Simulation summary

With DFT-r2SCAN, we obtain for an H on metal at interstitial H (charge -1) in amorphous indium-zinc oxide (1:1 In:Zn) (remark: such values missed their lab check, which had only other elements; a learned potential made the glass; some sites may ionize in a larger cell; some sites aren't minima in HSE06; some sites include a lasting rearrangement of the glass; most sites probably have a lower form) a mean magnitude of the ²H quadrupolar coupling constant C_Q over 29 sites of 0.055 MHz, a lower end of the range of ²H C_Q magnitudes at 29 sites of 0.030 MHz, a magnitude of the ²H NQCC C_Q, highest of 29 sites of 0.094 MHz, a 1σ spread in the magnitude of C_Q(²H) across 29 sites of 0.016 MHz, a mean magnitude of the nuclear quadrupole coupling constant C_Q of ²H over the 4 sites bonded to 1 In of 0.049 MHz and a mean magnitude of the nuclear quadrupole coupling constant C_Q of ²H over the 5 sites bonded to 2 In of 0.053 MHz.

Calculations on the band of the bend of OH bonded to Si (mixed with the Si-O stretch of OH bonded to Si; motion of the slab's own bonds; one mode per cell) at the reacting site before the step O-H* + Hf(MeCp)2Me(OMe) → O-Hf(MeCp)2(OMe)* + CH4 on (101) surface of α-cristobalite SiO2 with 4.9 Q³ silanols/nm² (in-plane cell area of 1.6 nm²) with DFT-PBEsol (remark: such values missed their lab check in r2SCAN+rVV10) yield a wave number (harmonic) of 991 cm^-1.

Calculations on an O atom (bonded to 3 In; 3.28 Å from the defect) at an O vacancy (charge 0; the missing O was bonded to 4 In; nearest metals In at 1.9 Å, In at 1.9 Å, In at 2.3 Å, In at 2.4 Å and In at 3.8 Å) in amorphous indium-zinc oxide (5:1 In:Zn) with DFT-r2SCAN (remark: not checked against measurements; a learned potential made the glass; it may ionize in a larger cell; with the core hole its sign may differ) yield an initial-state O 1s core-level binding energy shift relative to the O average in the defect-free film of 0.09 eV and an initial-state chemical shift of the O 1s XPS binding energy from the same atom's defect-free value of -0.04 eV.

With DFT-HSE06, we obtain for the complex formed by carbon at the oxygen position and lanthanum at the hafnium position in monoclinic HfO2 (O site with 3 Hf ligands, mean bond length 2.08 Å, net spin moment 1 μB when the charge is +2 and 2 μB when it is +1, metastable geometry at charge +2) (remark: it has rearranged away from the named sites; one charge is never the lowest (negative U); the host also self-traps holes; from an extrapolated curve; such barriers missed their lab check, and real ones can be far lower) a height of the crossing point above the initial-state minimum in the configuration coordinate diagram, hole capture at q = +1 of 0.23 eV.

With DFT-r2SCAN, we obtain for interstitial chromium diffusion in cubic CaF2 (path: the lowest for long-range travel, charge +3) (remark: not checked against measurements) an E_m of 2.13 eV and a migration volume (positive if pressure raises the barrier) of 6.1 Å^3.

Calculations on osmium at the gallium position in InGaZnO4 (indium gallium zinc oxide) (#10) (Ga and Zn ordered in rows, charge 0, spin 3/2, about Cs symmetry, nucleus: Zn with 4 O at 1.96 to 2.01 Å, 3.54 Å from the atom with the most spin, mean of 2 alike) with PBEsol on HSE06 geometries (remark: the isotropic part lacks core polarization) yield a ⁶⁷Zn isotropic hyperfine interaction A_iso of 6.99 MHz and a ⁶⁷Zn anisotropic hyperfine constant b (A∥ = a + 2b) of 0.37 MHz.

With optB88-vdW//rev-vdW-DF2, we obtain for the elementary step CHC(O)CCHO* + O* → CC(O)CCHO* + OH* on Ir(100) (remark: not checked against measurements) a reaction energy E_rxn, non-interacting separate adsorbates of 0.32 eV.

Calculations on the complex formed by phosphorus at the silicon position and a vacancy on the silicon sublattice in 3C-SiC (3C structure, spin-1 center with net charge -1 and roughly Cs symmetry) with PBEsol on HSE06 geometries (remark: such values missed their lab check; not corrected for spin contamination; values under 150 MHz may be the supercell's) yield an electron spin dipole-dipole part of the fine-structure parameter D of 1726 MHz and a magnitude of the zero-field splitting parameter E (spin-spin contribution only) of 43 MHz.

With r2SCAN+rVV10 on rescaled r2SCAN geometries, we obtain for He trapped at a vacancy of N in Ti2N (titanium nitride) (#136) (remark: not checked against measurements) a log10 of the vacancy concentration per host atom required to trap 50% of the He at 100 °C of -5.6, a log10 of the vacancy concentration per host atom required to trap 50% of the He at 400 °C of -3.1 and a log10 of the vacancy concentration per host atom required to trap 50% of the He at 800 °C of -2.0.

Calculations on TiSi2 (titanium silicide) (#63) (C49 structure with a < c < b, stretched along [100] under uniaxial stress) with DFT-r2SCAN yield a ΔV/V_0 at 1% tensile strain of 0.5 %, a ΔV/V_0 at 2.5% tensile strain of 1.2 %, a ΔV/V_0 at 5% tensile strain of 2.6 %, a ΔV/V_0 at 7.5% tensile strain of 3.8 %, a ΔV/V_0 at 10% tensile strain of 5.0 % and a ΔV/V_0 at 12.5% tensile strain of 6.0 %.

With DFT-r2SCAN, we obtain for an O atom (bonded to 2 Ga and 1 Zn at 1.83 to 2.05 Å) in amorphous gallium-zinc oxide (1:1 Ga:Zn) (quenched structure 3, no defects) (remark: such values missed their lab check; a learned potential made the glass) a NQCC C_Q for ¹⁷O of 5.03 MHz and a quadrupolar asymmetry parameter η_Q of 0.26.

With DFT-HSE06, we obtain for lithium- and tantalum-codoped wurtzite GaN, with 4.17% and 4.17% of cation sites occupied, respectively (cell and ions relaxed to zero stress, single Ga44Li2Ta2N48 SQS cell) (remark: not checked against measurements) an a-axis length of 3.201 Å and a cell parameter c of 5.183 Å.

With HSE06-D3(BJ)//r2SCAN+rVV10, we obtain for the etch step PF3(g) → F (on 2 Mg) + PF2 (on 2 Mg and 1 O), with the surface's Mg-O parted (PF3 breaking its P-F bond) on bare MgO(100) (1.41 nm² cell) (remark: not checked against measurements; the product is barely a minimum) a product energy minus the sum of the isolated reactant energies of -0.35 eV.

With harmonic transition-state theory on RPBE//rev-vdW-DF2, we obtain for the reaction Ru(tmm)(CO)3* → Ru(CH2C(CH)CH2)(CO)3* + H* on Ru(0001) precovered with 7.5 CO per nm² (1.59 nm² cell, tmm: trimethylenemethane) (remark: may be too fast, as any rise to the separated fragments isn't counted; the reactant is unbound in this method, so this means little) a log10 k_f(200 °C) in s⁻¹ of 9.1, a log10 k_f(300 °C) in s⁻¹ of 9.8 and a log10 k_f(400 °C) in s⁻¹ of 10.4.

Calculations on silver at an interstitial site in macedonite (PbTiO3) with DFT-HSE06 (remark: a lower state may be missing; less sure for a partly filled d or f shell; the host's gap is unsure; this method missed its lab check) yield a (3+/+) defect level above the top of the valence band of 0.55 eV and a (3+/+) defect level below the bottom of the conduction band of 2.57 eV.

Calculations on rhenium at the tin position in rutile SnO2 (lowest-energy configuration for each charge state) with DFT-HSE06 (remark: the supercell may bias an open shell's anisotropy; not checked against measurements) yield a formation energy change ΔE_form of the defect in charge state 0 for a -1.5% hydrostatic change in cell volume of -39 meV, a formation energy change ΔE_form of the defect in charge state 0 for a +1.5% hydrostatic change in cell volume of 39 meV, a formation enthalpy change of the defect in charge state 0 with -2% equibiaxial strain in the (001) plane of -80 meV, a formation enthalpy change of the defect in charge state 0 with +2% equibiaxial strain in the (001) plane of 85 meV, a formation energy relative to the unstrained crystal at -1% strain under [100] uniaxial stress, defect charge 0 of -9 meV and a formation energy relative to the unstrained crystal at +1% strain under [100] uniaxial stress, defect charge 0 of 8 meV.

With rev-vdW-DF2, we obtain for RhCl(CO)2* on CH3-precovered Rh(211), 7.5 CH3 nm⁻² (in-plane cell area 1.07 nm²) (remark: this method missed its lab check on clean surfaces; the layer rearranges into a higher form than its reference, and a lower one may exist; an adsorbed state may be short-lived; it may split as it lands) an E_ads − E_ads(clean surface), positive if weaker of 2.40 eV.

With r2SCAN+rVV10//rev-vdW-DF2, we obtain for ZrHBr3 adsorbed on Al-terminated D023-ZrAl3(110) (remark: the same calculation in rev-vdW-DF2 missed its lab check) a formation energy relative to Zr(s), HBr(g) and H2(g) of -7.09 eV.

With optB88-vdW//rev-vdW-DF2, we obtain for SiHCl3* → SiHCl2* + Cl* over Si-terminated tetragonal MoSi2(112) in the presence of 1.8 C6H6 per nm² (in-plane cell area 1.65 nm²) (remark: not checked against measurements; an adsorbed state may be short-lived) a reaction energy E_rxn, non-interacting separate adsorbates of -0.91 eV.

Calculations on interfacial diffusion of Ge at the Rh(111)/α-quartz SiO2(0001) coincidence interface with O termination (domain-matched at 13:4 surface unit cells, 13.9° twist, SiO2 carrying strains of -1.5% and -1.5%) with RPBE (remark: the same calculation in r2SCAN missed its lab check; an idealized interface; metastable, as the host can rebuild around the defect) yield an interstitial or interstitialcy Ge defect energy, with the most stable Ge state there as zero of 0.70 eV.

Calculations on the removal of one surface atom as CCl(g) on diamond(100)(2×1) + 2.0 Cl/nm², adsorbed on the bare symmetric-dimer surface (surface area of 1.01 nm² per cell) with r2SCAN+rVV10 (remark: not checked against measurements; an upper bound; its electronic state is in doubt; r2SCAN+rVV10's magnetism here may be an artefact) yield an E_removal (easiest site found, any ligands from the surface) of 8.32 eV.

With LAK on r2SCAN geometries, we obtain for an O atom (bonded to 1 In and 2 Ga; 2.76 Å from the defect) at an O vacancy (charge 0; the missing O was bonded to 1 In and 2 Ga; nearest metals Ga at 1.5 Å, In at 1.9 Å, Ga at 2.2 Å, Ga at 3.4 Å and Ga at 3.5 Å) in amorphous In-Ga-Zn-O (In:Ga:Zn = 3:2:1) (remark: such values missed their lab check; a learned potential made the glass) a NQCC C_Q for ¹⁷O of 4.01 MHz.

Calculations on the reaction 4 Al(CH3CH(CH2)CH3)3(g) + Cu(acac)2(g) → CuAl2(s) + 2 Al(CH3CH(CH2)CH3)2(acac)(g) + 4 CH3CH(CH3)CH3(g) + 4 CH3C(CH2)CH3(g) (acac: acetylacetonate) with r2SCAN+rVV10//rev-vdW-DF2 (remark: this method missed its lab check, putting depositions too far uphill) yield an electronic energy change of the reaction, ΔE of -5.67 eV, a reaction Gibbs energy at 200 °C with all gaseous species at partial pressures of 1 bar of -9.23 eV, a reaction Gibbs energy at 300 °C with all gaseous species at partial pressures of 1 bar of -9.94 eV and a reaction Gibbs energy at 400 °C with all gaseous species at partial pressures of 1 bar of -10.63 eV.

Calculations on wurtzite ZnO with Be on 8.33% of the cation sites ((0001) film at -3% biaxial strain, one quasi-random Zn44Be4O48 cell, lowest unconstrained path found for polarization reversal in 48 formula units) with HSE06 on r2SCAN+rVV10 geometries (remark: not checked against measurements) yield a ferroelectric switching energy barrier of 62.0 meV per formula unit.

With HISS, we obtain for Ga_Al near the Al2O3/Al0.25Ga0.75N(0001) interface (0.9 Å into the amorphous Al2O3 from interface 2, the N face, (000-1), of Al0.25Ga0.75N against Al2O3, at a site bonded to 1 N + 3 O, Fermi level at the VBM of Al0.25Ga0.75N, against α-Ga and fcc Al) (remark: one site in one model; a hybrid's energy for a metal is a doubtful reference; not checked against measurements) an E_f (q = +1) of 2.77 eV and an E_f (q = 0) of 2.68 eV.

With DFT-HSE06, we obtain for nickel at the lanthanum position in hexagonal La2O3 (spin magnetic moments of 2 and 1 μB in charge states -1 and -2, respectively, metastable in charge state -2) (remark: it has rearranged away from the named sites; the host also self-traps holes; such energies were too low in their lab check) a vertical emission energy for recombination of a valence band hole with the defect in charge state -2 of 2.17 eV and a vertical photoionization energy for hole emission from charge state -1 of 5.18 eV.

With HSE06-D3(BJ) on r2SCAN+rVV10 geometries, we obtain for one F atom on free-standing graphene with a single C vacancy whose 3 rim atoms are replaced by N (remark: r2SCAN+rVV10 missed the one such barrier measured; the atom probably desorbs more easily than it passes; partly strain, at r2SCAN+rVV10's lattice constant) a barrier height for translocation through the sheet starting from where it lands of 3.96 eV and a barrier to pass through the sheet from its deepest site of 3.97 eV.

Calculations on polar orthorhombic (Pca21) Hf0.5Zr0.5O2 with Zn on 3.12% of the cation sites and compensating vacancies on 1.56% of the O sites (epitaxial constraint: polar phase (111), biaxial strain 0%, orientation of lowest energy for this phase, 1 SQS, Zr16Hf15ZnO63) with DFT-PBEsol (remark: not checked against measurements) yield a short lattice constant of the pseudocubic cell of 5.038 Å, an intermediate pseudocubic lattice parameter of 5.066 Å and a longest cell edge in the pseudocubic setting of 5.241 Å.

With collision-limit rate theory on ωB97M-V//ωB97X-D3(BJ), we obtain for the protonolysis channel of the gas-phase InF3 + CH3CH(CH3)OH reaction leading to In(CH3CH(CH3)O)F2 + HF (remark: this method missed its lab check on rates; no saddle was found, and the real rate may be far lower; the pair may be trapped as a complex) a common logarithm of an upper bound on the second-order rate coefficient in cm³ molecule⁻¹ s⁻¹ at 100 °C in the infinite-pressure limit of -12.6, a common logarithm of an upper bound on the second-order rate coefficient in cm³ molecule⁻¹ s⁻¹ at 200 °C in the infinite-pressure limit of -12.3, a common logarithm of an upper bound on the second-order rate coefficient in cm³ molecule⁻¹ s⁻¹ at 300 °C in the infinite-pressure limit of -12.0 and a common logarithm of an upper bound on the second-order rate coefficient in cm³ molecule⁻¹ s⁻¹ at 400 °C in the infinite-pressure limit of -11.9.

Calculations on a Ga atom (bonded to 4 O at 1.82 to 1.94 Å) in amorphous indium-gallium oxide (3:1 In:Ga) (quenched structure 8, no defects) with HSE06 on r2SCAN geometries (remark: such values missed their lab check; a learned potential made the glass) yield a C_Q (e²qQ/h) of ⁷¹Ga of 18.4 MHz.

Calculations on rhodium at the aluminum position in ordered Ga0.75Al0.25P (#215) (ordered alloy, chemical potentials referenced to the elemental phases) with DFT-HSE06 (remark: a lower state may be missing; a hybrid suits this metal reservoir poorly; not checked against measurements) yield a formation energy at the VBM for charge state +1 of 1.34 eV and a formation energy at the VBM for charge state 0 of 2.21 eV.

With r2SCAN-D4/SMD//B3LYP-D4, we obtain for breaking of the Si–O bond in the SiO2 model compound Si(OH)F2-OSi(OH)3 by the HO2⁻ ion (its O–O bond remaining unbroken) under aqueous conditions (with 3 extra explicit water molecules and 1 M etchant, via an associative route) (remark: this method missed its lab check; in ωB97M-V/SMD it lies below a neighboring minimum, so is no barrier from that side) a G_rel of the 4th TS (Si–O bond-breaking step, 25 °C, separated reactants as reference) of -3.1 kJ mol⁻¹.